Calculated properties

[DFT-PBEsol] Li2Ga2SeSTe2 (space group P1, no. 1): longitudinal wave velocity of the polycrystalline aggregate = 3.602 km s⁻¹, isotropic aggregate VS = 1.901 km s⁻¹, Debye temperature from elastic constants = 216.3 K
[DFT-r2SCAN] Ca8ZnAg3 (space group P422): volume per atom = 31.0 Å³ per atom